DFT results

r²SCAN gives $\mathrm{V_{Sn}}^{×}$ in Cu$_3$Sn in Cmcm, #63 (Wyckoff position 4c at (0, 0.92, 0.25), Sn-rich limit) (remark: ends as Cu on Sn's site beside a vacancy of Cu) a formation enthalpy of 0.77 eV.
r²SCAN predicts that $\mathrm{V_{Ba}}^{×}$ in BaY$_2$Zn$_3$ in P4/mmm, #123 (Ba-rich conditions) has a formation enthalpy of 1.34 eV.
r²SCAN predicts that a neutral Cu vacancy in CuAl2Si2O7F2 in Pnma (Cu-rich) has a formation enthalpy of 4.88 eV.
r2SCAN+rVV10 gives a neutral In vacancy in In7AlSb8 in F-43m (site 4a at 0 0 0, In-rich) a formation enthalpy of 2.37 eV.
r2SCAN+rVV10 gives $\mathrm{V_{S}}^{×}$ in Bi$_5$S$_7$ in C2/m, #12 (4i site at (0.05, 0, 0.78), S-rich conditions) (remark: Another defect let the crystal relax to a form that is 8 meV per atom lower, so the crystal may be unstable, though in a metal so small a gain may come from the sampling of k-points) a formation enthalpy of -0.97 eV.
r²SCAN gives a neutral Zn vacancy in YZnSn2 in P4/nmm (Zn-rich) a formation enthalpy of 0.51 eV.
r²SCAN predicts that $\mathrm{V_{C}}^{×}$ in Ta$_3$Al$_2$C in P4$_1$32, #213 (C-rich conditions) has a formation enthalpy of 1.84 eV.
r²SCAN gives $\mathrm{V_{B}}^{×}$ in Nb$_3$B$_4$ in Immm, #71 (4i site at (0, 0, 0.44), B-rich conditions) a formation enthalpy of 1.47 eV.
r²SCAN predicts that $\mathrm{V_{Zr}}^{×}$ in ZrMnP in Pnma, #62 (Zr-rich conditions) has a formation enthalpy of 3.16 eV.
r²SCAN predicts that a neutral Pt vacancy in SrCa2LaPt in P4/mmm (Pt-rich) has a formation enthalpy of 2.75 eV.
r²SCAN predicts that $\mathrm{V_{Fe}}^{×}$ in Co$_2$FeAl in Fm-3m, #225 (Fe-rich conditions) (remark: ends as Co on Fe's site beside a vacancy of Co) has a formation enthalpy of 2.31 eV.
r²SCAN predicts that a neutral Mn vacancy in Mn5Ge3 in P63/mcm (site 4d at 1/3 2/3 0, Mn-rich) has a formation enthalpy of 0.75 eV.
r²SCAN gives $\mathrm{V_{Ca}}^{×}$ in CaPtSi in P2$_1$3, #198 (Ca-rich conditions) a formation enthalpy of 3.42 eV.
r²SCAN gives $\mathrm{V_{Ge}}^{×}$ in LaTiGe in P4/nmm, #129 (Ge-rich conditions) a formation enthalpy of 3.57 eV.
r2SCAN+U gives a neutral O vacancy in BiNiO3 in P21/m (site 2e at 0.85 0.25 0.03, O-rich) a formation enthalpy of 1.23 eV.
r2SCAN+U predicts that $\mathrm{V_{O}}^{×}$ in MnSiO$_3$ (manganese metasilicate) in C2/c, #15 (Wyckoff position 8f (0.13, 0.26, 0.14), in the O-rich limit) has a formation enthalpy of 5.80 eV.
r²SCAN predicts that a neutral Ce vacancy in CePtGe in Pmmn (site 2a at 0.25 0.25 0.2, Ce-rich) has a formation enthalpy of 3.81 eV.
r²SCAN predicts that $\mathrm{V_{Sn}}^{×}$ in ordered Sr$_{0.5}$Ca$_{0.5}$SnO$_3$ in Pmn2$_1$, #31 (Sn-rich conditions) has a formation enthalpy of 10.51 eV.
r²SCAN gives a neutral Nb vacancy in Nb2FeNi3 in P63/mmc (Nb-rich) a formation enthalpy of 2.25 eV.
r²SCAN gives a neutral P vacancy in CuSi2P3 in Imm2 (site 2b at 0 0.5 0.25, P-rich) a formation enthalpy of 2.16 eV.
r2SCAN+rVV10 gives a neutral S vacancy in 1T-VS2 in P-3m1 (S-rich) a formation enthalpy of 0.84 eV.
r²SCAN gives a neutral Cu vacancy in perovskite CuSeO3 in Pnma (Cu-rich) a formation enthalpy of 3.25 eV.
r²SCAN gives a neutral O vacancy in CaSeO4 in Cmce (site 8f at 0 0.04 0.79, O-rich) a formation enthalpy of 1.34 eV.
r2SCAN+rVV10 predicts that $\mathrm{V_{Sn}}^{×}$ in Sr$_5$Sn$_2$As$_6$ in Pbam, #55 (Sn-rich conditions) (remark: ends as As on Sn's site beside a vacancy of As) has a formation enthalpy of 2.05 eV.
r²SCAN predicts that a neutral Sc vacancy in ScNi2In in Fm-3m (Sc-rich) has a formation enthalpy of 2.30 eV.
r²SCAN predicts that a neutral Ge vacancy in Ga2GeO5 in Cmcm (Ge-rich) has a formation enthalpy of 8.13 eV.
r²SCAN gives a neutral Ti vacancy in Ti2GeSi in P21/m (site 2e at 0.36 0.25 0.69, Ti-rich) a formation enthalpy of 2.76 eV.
r2SCAN+rVV10 predicts that a neutral Zr vacancy in Ba2ZrS4 in P21/m (Zr-rich) has a formation enthalpy of 6.44 eV.
r²SCAN gives a neutral K vacancy in KH2PO4 in Fdd2 (K-rich) a formation enthalpy of 6.09 eV.
r2SCAN+U gives $\mathrm{V_{Fe}}^{×}$ in rhombohedral bismuth ferrite in R3c, #161 (Fe-rich conditions) a formation enthalpy of 6.39 eV.
r²SCAN gives $\mathrm{v_{Mn}}^{×}$ in V$_5$Mo$_4$Mn in P4/mmm, #123 (Mn-rich conditions) a formation enthalpy of 3.06 eV.
r²SCAN gives $\mathrm{V_{O}}^{×}$ in X1-gadolinium oxyorthosilicate (Wyckoff 4e, x = 0.4, y = 0.73, z = 0.55, oxygen-rich growth conditions) a formation enthalpy of 5.68 eV.